Simulation summary

[transition-state theory on rev-vdW-DF2//r2SCAN+rVV10] H-terminated Si(100)-(2×1), one H per surface dimer atom, reaction Ru(chd)(CO)3 → Ru(chd)(CO)2* + CO (Ru(chd)(CO)3 = tricarbonyl(1,3-cyclohexadiene)ruthenium), lateral cell area 1.18 nm², under 10 Pa of gas (remark: this method missed its lab check on sticking probabilities): lg(r_net / s⁻¹) per site, competing pathways excluded, T = 150 °C = -12.8, lg(r_net / s⁻¹) per site, competing pathways excluded, T = 250 °C = -10.4, lg(r_net / s⁻¹) per site, competing pathways excluded, T = 350 °C = -8.7, lg(r_net / s⁻¹) per site, competing pathways excluded, T = 450 °C = -7.5
[transition-state theory on r2SCAN+rVV10] pristine TiN(100), reaction Ru(EtCp)(dmpd) → Ru(dmpd)* + EtCp* (Ru(EtCp)(dmpd) = (2,4-dimethylpentadienyl)(ethylcyclopentadienyl)ruthenium) at a full inhibitor layer of butanethiol (bound by BuSH → C4H9S* + ½ H2; 5.6 per nm²), lateral cell area 1.78 nm², under 10 Pa of gas (remark: not checked against measurements; a structure isn't fully relaxed; a surface atom is drawn up, over an unknown barrier; from a constrained structure, not a true saddle; its electronic state is in doubt; the final products' energy is unknown; the inhibitors move aside, over an unknown barrier; the reference layer relaxed to a lower form; with estimated vibrations): lg(r_net / s⁻¹) per site, competing pathways excluded, T = 150 °C = -88.7, lg(r_net / s⁻¹) per site, competing pathways excluded, T = 250 °C = -72.0, lg(r_net / s⁻¹) per site, competing pathways excluded, T = 350 °C = -60.6
[transition-state theory on rev-vdW-DF2//r2SCAN+rVV10] bare Ru(0001), reaction Ru(EtCp)2 → C14H17Ru* + H* (by C-H scission; Ru(EtCp)2 = bis(ethylcyclopentadienyl)ruthenium) at a full inhibitor layer of 1,2-ethanedithiol (bound by ethanedithiol → C2H5S2* + ½ H2; 3.2 per nm²), less one molecule per cell,, 1.57 nm² cell, gas at 10 Pa (remark: not checked against measurements; assumes that the H is carried off; with estimated vibrations): lg(r_net / s⁻¹) per site, competing pathways excluded, T = 150 °C = 4.2, lg(r_net / s⁻¹) per site, competing pathways excluded, T = 250 °C = 4.0, lg(r_net / s⁻¹) per site, competing pathways excluded, T = 350 °C = 3.6
[transition-state theory on optB88-vdW//r2SCAN+rVV10] bare Cu(111), reaction Ru(tmm)(CO)3 → Ru(tmm)(CO)2* + CO* (Ru(tmm)(CO)3 = tricarbonyl(trimethylenemethane)ruthenium) at a full inhibitor layer of CF3COOH (bound by CF3COOH → C2O2F3* + ½ H2; 6.1 per nm²), less one molecule per cell,, 1.48 nm² cell, gas at 10 Pa (remark: not checked against measurements; a surface atom is drawn up, over an unknown barrier; an unconfirmed saddle; the inhibitors move aside, over an unknown barrier; the product can fall back, so it assumes a further step that takes 1 s; with estimated vibrations): lg(r_net / s⁻¹) per site, competing pathways excluded, T = 150 °C = -19.0, lg(r_net / s⁻¹) per site, competing pathways excluded, T = 250 °C = -17.9, lg(r_net / s⁻¹) per site, competing pathways excluded, T = 350 °C = -17.1